First-principles data

PBEsol gives a single Mg adatom on 4H-SiC(0001) with one H bonded to each top Si atom (remark: the same calculation in r2SCAN+rVV10 missed its lab check on metal adatoms) an adsorption energy relative to the free atom (negative = bound) of -0.064 eV.
RPBE gives a single adsorbed manganese atom on (110)-oriented tungsten strained 1.5% in biaxial tension (remark: the same calculation in r2SCAN+rVV10 missed its lab check on metal adatoms) an adsorption energy relative to the free atom (negative = bound) of -3.136 eV.
PBEsol predicts that Ge/Rh(110) (single adatom) (remark: not checked against measurements) has an adsorption energy relative to the free atom (negative = bound) of -6.267 eV.
r2SCAN+rVV10 gives a single adatom of Co on Ru(0001) with one quarter of its top-layer sites taken by Ti (remark: this method missed its lab check on metal adatoms; the added element's arrangement is assumed) an adsorption energy relative to the free atom (negative = bound) of -4.371 eV.
r2SCAN+rVV10 predicts that an V monomer on V(110) (remark: this method missed its lab check on metal adatoms; functionals disagree on its spin; the slab's magnetism may be an artefact) has an adsorption energy relative to the free atom (negative = bound) of -4.227 eV.
r2SCAN+rVV10 predicts that a single Zn adatom on Pd(111) (remark: this method missed its lab check on metal adatoms; the slab's magnetism may be an artefact) has an adsorption energy relative to the free atom (negative = bound) of -2.293 eV.
r2SCAN+rVV10 predicts that B/Al(111) (single adatom) (remark: not checked against measurements; the adatom is metastable, as it's lower once it enters or rearranges the surface) has an adsorption energy relative to the free atom (negative = bound) of -4.610 eV.
RPBE predicts that a single Co adatom on Cu(100) with a quarter monolayer of S (remark: the same calculation in r2SCAN+rVV10 missed its lab check on metal adatoms; the added element's arrangement is assumed) has an adsorption energy relative to the free atom (negative = bound) of -3.072 eV.
HSE06+D3(BJ)//r2SCAN+rVV10 predicts that an isolated Ag atom adsorbed on diamond(111) capped by a full monolayer of H, one per top C atom (remark: the same calculation in r2SCAN+rVV10 missed its lab check on metal adatoms) has an adsorption energy relative to the free atom (negative = bound) of -0.360 eV.
r2SCAN+rVV10 gives a lone cobalt adatom on a pseudomorphic Pt monolayer film on Ir(111) (remark: this method missed its lab check on metal adatoms; the added element's arrangement is assumed) an adsorption energy relative to the free atom (negative = bound) of -3.687 eV.
r2SCAN+rVV10 predicts that a single Ti adatom on bare NiAl(110) (remark: this method missed its lab check on metal adatoms) has an adsorption energy relative to the free atom (negative = bound) of -3.902 eV.
r2SCAN+rVV10 gives a single Co adatom on two layers of pseudomorphic Ta on Mo(110) (remark: this method missed its lab check on metal adatoms; functionals disagree on its spin; the added element's arrangement is assumed) an adsorption energy relative to the free atom (negative = bound) of -4.571 eV.
RPBE gives an isolated Sb atom on pristine W2N(001) (tetragonal, prototype β-Mo2N) (remark: not checked against measurements; the surface is metastable, as it has a lower form) an adsorption energy relative to the free atom (negative = bound) of -4.188 eV.
RPBE predicts that a single Co adatom on Ta(110) under 3% of biaxial compression (remark: the same calculation in r2SCAN+rVV10 missed its lab check on metal adatoms; functionals disagree on its spin) has an adsorption energy relative to the free atom (negative = bound) of -4.394 eV.
r2SCAN+rVV10 predicts that a single vanadium adatom on the chlorine-terminated (111) surface of silicon (one chlorine atom per top-layer atom) (remark: this method missed its lab check on metal adatoms; a lower site may have been missed; the adatom is metastable, as it's lower once it enters or rearranges the surface; may depend on the cell and k-mesh) has an adsorption energy relative to the free atom (negative = bound) of -3.047 eV.
rev-vdW-DF2 gives a single Mn adatom on one-layer MoTe2 (remark: the same calculation in r2SCAN+rVV10 missed its lab check on metal adatoms; a closer site of lower spin may have been missed) an adsorption energy relative to the free atom (negative = bound) of -0.704 eV.
HSE06+D3(BJ)//r2SCAN+rVV10 gives the B adatom on single-layer 1T-HfS2 (remark: not checked against measurements; the program warned about an electronic state; may depend on the cell and k-mesh) an adsorption energy relative to the free atom (negative = bound) of -3.020 eV.
rev-vdW-DF2 gives a single Sn adatom on clean MgO(100) (remark: the same calculation in r2SCAN+rVV10 missed its lab check on metal adatoms) an adsorption energy relative to the free atom (negative = bound) of -1.298 eV.
r2SCAN+rVV10 gives a single Cr adatom on bare β-Si3N4(0001) (remark: this method missed its lab check on metal adatoms; the adatom is metastable, as it's lower once it enters or rearranges the surface; it lies within the top layers, so is no ordinary adatom; functionals disagree on its spin; the surface is metastable, as it has a lower form) an adsorption energy relative to the free atom (negative = bound) of -4.044 eV.
r2SCAN+rVV10 predicts that a single Au adatom on monolayer WSe2 under 1.5% of biaxial tension (remark: this method missed its lab check on metal adatoms) has an adsorption energy relative to the free atom (negative = bound) of -0.959 eV.
r2SCAN+rVV10 gives the Nb adatom on single-layer 1T-SnS2 (remark: this method missed its lab check on metal adatoms) an adsorption energy relative to the free atom (negative = bound) of -5.765 eV.
PBEsol predicts that a single Cl adatom on bare wurtzite ZnO(10-10) (remark: not checked against measurements) has an adsorption energy relative to the free atom (negative = bound) of -2.136 eV.
r2SCAN+rVV10 gives a single Al adatom on Hf(0001) (remark: this method missed its lab check on metal adatoms; the slab's magnetism may be an artefact) an adsorption energy relative to the free atom (negative = bound) of -3.865 eV.
r2SCAN+rVV10 predicts that isolated Mo(ads) on biaxially strained Ag(111) (ε = −3%, compressive) (remark: this method missed its lab check on metal adatoms) has an adsorption energy relative to the free atom (negative = bound) of -1.834 eV.
RPBE predicts that isolated Al(ads) on biaxially strained Ti(0001) (ε = −1.5%, compressive) (remark: the same calculation in r2SCAN+rVV10 missed its lab check on metal adatoms) has an adsorption energy relative to the free atom (negative = bound) of -3.293 eV.
RPBE predicts that a single Al adatom on clean ZrN(100) (remark: the same calculation in r2SCAN+rVV10 missed its lab check on metal adatoms; the program warned about an electronic state) has an adsorption energy relative to the free atom (negative = bound) of -2.688 eV.
RPBE predicts that a single Zr adatom on bare NiSi(010), in the setting Pnma, whose b is the shortest axis (remark: the same calculation in r2SCAN+rVV10 missed its lab check on metal adatoms; the adatom is metastable, as it's lower once it enters or rearranges the surface; the thin slab distorts; the surface is metastable, as it has a lower form) has an adsorption energy relative to the free atom (negative = bound) of -6.384 eV.
PBEsol gives the F adatom on single-layer 1T-HfSe2 (remark: not checked against measurements) an adsorption energy relative to the free atom (negative = bound) of -3.635 eV.
rev-vdW-DF2 gives a single Bi adatom on bare InAs(110) (remark: the same calculation in r2SCAN+rVV10 missed its lab check on metal adatoms) an adsorption energy relative to the free atom (negative = bound) of -2.000 eV.
rev-vdW-DF2 gives a single Ag adatom on one-layer MoSe2 (remark: the same calculation in r2SCAN+rVV10 missed its lab check on metal adatoms) an adsorption energy relative to the free atom (negative = bound) of -0.697 eV.
r2SCAN+rVV10 gives Cl₁ on the siloxane-bridged α-quartz SiO2(0001) surface (remark: not checked against measurements) an adsorption energy relative to the free atom (negative = bound) of -0.216 eV.
r2SCAN+rVV10 predicts that a lone H adatom on W-terminated WC(0001) with nothing else adsorbed (remark: not checked against measurements) has an adsorption energy relative to the free atom (negative = bound) of -3.535 eV.